Computed values

CuAu6Ga (I4/mmm, tetragonal)
functional: r2SCAN
colour parameter L*: 85
CIELAB a*: 10
CIELAB b*: 14
CIE 1976 a,b chroma: 17

(NH4)2CuBr4·2H2O (P42/mnm, tetragonal)
functional: r2SCAN+rVV10
energy above the convex hull: 6 meV atom⁻¹
cohesive energy (E_coh): 3.25 eV per atom
volumetric mass density: 2.99 g cm⁻³

Cs2H3AsSeO8 (P-1, triclinic)
functional: r2SCAN
conduction-band effective mass: 0.60 m₀

Cs3(HSeO4)(SeO4) (P21/m, monoclinic)
functional: r2SCAN
r2SCAN band gap without spin-orbit coupling: 4.57 eV

Sc2MgIn9 (P4/mmm, tetragonal)
functional: r2SCAN
colour parameter L*: 89
CIELAB a*: 0.00
CIELAB b*: 5
CIE 1976 a,b chroma: 5

Ba5SrO6 (C2/m, monoclinic)
functional: r2SCAN
energy separation ΔE to the next valence band: 0.04 eV

LiLaBi (P63/mmc, hexagonal)
functional: r2SCAN+rVV10
Re ε_r at 633 nm wavelength: 12
imaginary part of the dielectric function at 633 nm: 7.1

ZrMn2 (R-3m, rhombohedral)
functional: r2SCAN with spin–orbit coupling
anisotropy constant K: -1.43 MJ/m³
magnetocrystalline anisotropy energy: -0.22 meV per magnetic atom
magnetic polarization J (spin only): 0.50 T

Ba8P3NI4 (R-3m)
functional: r2SCAN+rVV10
energy above the convex hull: 32 meV atom⁻¹
cohesive energy (E_coh): 4.02 eV per atom
volumetric mass density: 4.70 g cm⁻³
formation energy E_f calculated with spin–orbit coupling (SOC): -1.573 eV per atom

V2Fe3 (I4/mmm)
functional: r2SCAN
V_zz(V): 0.25 ×10²¹ V/m²
asymmetry parameter η of the V EFG tensor: 0.00
modulus of the vanadium nuclear quadrupole coupling e²Qq/h: 0.309 MHz
highest nuclear quadrupole resonance frequency of vanadium: 0.066 MHz

CaBi2IrO8 (Cmmm, orthorhombic)
functional: r2SCAN
largest local spin moment inside an integration sphere: 0.71 μ_B

Ru5CuAl6 (Immm)
functional: r2SCAN
formation energy: -0.71 eV per atom

K2ErSbTe4 (P2/m)
functional: r2SCAN+rVV10
electron effective mass for density of states calculations: 0.32 m₀
effective conduction band density of states (300 K): 4.5e+18 per cm³
energy difference between the first and second conduction bands: 0.65 eV
effective mass of a hole (m*_h): 0.92 m₀
density-of-states mass m_d* for holes: 2.9 m₀
N_V (300 K): 1.2e+20 per cm³

Ba3Mn2PuO9 (P-3m1, trigonal)
functional: r2SCAN+U
formation energy: -2.81 eV per atom

C5H10N2O5 (C2/c, monoclinic)
functional: r2SCAN+rVV10
energy above the convex hull: 90 meV atom⁻¹
cohesive energy (E_coh): 4.58 eV per atom
volumetric mass density: 1.60 g cm⁻³

La2In5Bi5 (C2/m, monoclinic)
functional: r2SCAN+rVV10
R at λ = 450 nm: 64 %
R at λ = 550 nm: 65 %
R at λ = 633 nm: 66 %
R at λ = 650 nm: 66 %

Ti6Ru5Ga (Immm, orthorhombic)
functional: r2SCAN
formation energy: -0.74 eV per atom

elpasolite Cs2LiYCl6
functional: r2SCAN+rVV10
ratio of bulk to shear moduli (K/G): 1.80
longitudinal sound velocity: 3.67 km/s
transverse sound velocity: 2.07 km/s
average elastic wave velocity v_m: 2.30 km/s
Debye temperature: 226 K
theoretical minimum κ_L: 0.47 W/mK

MgCdGa4S8 (P-4, tetragonal)
functional: r2SCAN
electron effective mass in the ab plane: 0.26 m₀
m_e*[001]: 0.30 m₀

Sc5Ni4Cu (P4/mmm, tetragonal)
functional: r2SCAN
plasma frequency: 5.58 eV
rms band velocity at the Fermi level: 5.26 ×10⁵ m/s
ρ_0λ product: 8.60 ×10⁻¹⁶ Ω m²
lowest Drude plasma frequency: 4.65 eV
maximum plasma frequency: 5.99 eV
electrical resistivity times electron mean free path (ρ·λ) for transport along the best axis: 7.76 ×10⁻¹⁶ Ω m²

Fe3SnV2(PO4)6 (P1, triclinic)
functional: r2SCAN+U
net magnetization: 0.00 μB per atom

Ba2PdAg (Fm-3m, cubic)
functional: r2SCAN
atomic volume: 31.1 Å³ per atom

Fe3Co (P4/mmm, tetragonal)
functional: r2SCAN
G: 106 GPa
E-modulus: 270 GPa
ν: 0.27
volumetric mass density: 8.21 g cm⁻³
bulk modulus B: 198 GPa
A^U: 0.39

Rb4Ce3US8 (R-3m, rhombohedral)
functional: r2SCAN+rVV10
uranium 5f occupation number per atom: 3.2
VBM-referenced center of mass of the occupied U 5f partial DOS: -0.18 eV
sulfur 3p occupation number per atom: 4.8
VBM-referenced center of mass of the occupied S 3p partial DOS: -3.51 eV

BaEuI4 (C2/c, monoclinic)
functional: r2SCAN+rVV10
electron effective mass for density of states calculations: 1.9 m₀
effective conduction band density of states (300 K): 6.7e+19 per cm³
energy of the next same-spin conduction band above the lowest conduction band: 0.06 eV
separation between the spin-up and spin-down conduction band minima: 0.36 eV
density-of-states mass m_d* for holes: 27 m₀
N_V (300 K): 3.5e+21 per cm³

Fr2KSbI6 (Fm-3m)
functional: r2SCAN+rVV10
energy above the convex hull: 59 meV atom⁻¹
volumetric mass density: 4.63 g cm⁻³
formation energy E_f calculated with spin–orbit coupling (SOC): -1.152 eV per atom

Ba4ScNb3O12 (Im-3m, cubic)
functional: r2SCAN
shortest Nb–O distance: 2.00 Å
shortest Sc–O distance: 2.11 Å
shortest Ba–O distance: 2.91 Å

Ti2Ir2GaAl (P-6m2, hexagonal)
functional: r2SCAN
modulus of the gallium nuclear quadrupole coupling e²Qq/h: 27.2 MHz
highest nuclear quadrupole resonance frequency of gallium: 13.6 MHz
V_zz(Al): 2.36 ×10²¹ V/m²
asymmetry parameter η of the Al EFG tensor: 0.01
modulus of the aluminum nuclear quadrupole coupling e²Qq/h: 8.35 MHz
highest nuclear quadrupole resonance frequency of aluminum: 2.51 MHz

RbSbBr6 (C2/c, monoclinic)
functional: r2SCAN+rVV10
average Bader volume per Rb atom: 29.4 Å³
average Bader volume per Sb atom: 15.1 Å³
average Bader volume per Br atom: 35.6 Å³

Hf3Zr3CuSb2 (P-62m, hexagonal)
functional: r2SCAN
plasma frequency: 2.96 eV
rms band velocity at the Fermi level: 3.36 ×10⁵ m/s
ρ_0λ product: 19.3 ×10⁻¹⁶ Ω m²
lowest Drude plasma frequency: 1.48 eV
maximum plasma frequency: 4.68 eV
electrical resistivity times electron mean free path (ρ·λ) for transport along the best axis: 7.88 ×10⁻¹⁶ Ω m²

YRhPdAu (Pmmm)
functional: r2SCAN
shortest Pd–Au distance: 2.86 Å
shortest Y–Rh distance: 2.86 Å

C9H11BO4 (P-1, triclinic)
functional: r2SCAN+rVV10
V_zz(B): 2.72 ×10²¹ V/m²
asymmetry parameter η of the B EFG tensor: 0.59
modulus of the boron nuclear quadrupole coupling e²Qq/h: 2.67 MHz
highest nuclear quadrupole resonance frequency of boron: 1.41 MHz